ordinary Si-O bond in the near-interface region of a-SiO2 on a-InGaZnO4, model 2, 2.1 Å into the amorphous SiO2 from interface 1, total charge 0, reaction: Si-O + H2 → Si-H + H-O
functional: r2SCAN+rVV10
remark: one path at one site in one model; may include a change elsewhere in the stack; not checked against measurements
activation energy of the reverse reaction: 0.98 eV

adsorbate-free amorphous HfO2, etch step *HfF3 + HF(g) → *HfF3-F + H (on 1 O) (HF splitting its H-F bond; once the site has reacted with 3 HF), simulation cell with a 1.19 nm² cross-section parallel to the surface
functional: r2SCAN+rVV10
remark: not checked against measurements; a higher saddle may lie on the way; a lower path may exist; one patch of a glass that a learned potential made; other bonds change too; the product isn't quite the equation's
Ea,rev: 0.77 eV